Formula & Symmetry & System & Theory & Result \\
\hline
Ba$_2$AuCu intermetallic & #160 & (11$\bar{2}$0) surface plane, 6.8 Å slab & DFT-PBEsol & density of states within about 0.2 eV of the Fermi level 0.735 states/eV per atom \\
NiAgCu$_2$ intermetallic & #166 & (11$\bar{2}$0) surface plane, 7.9 Å slab & DFT-PBEsol & net magnetic moment 0.07 μB/atom \\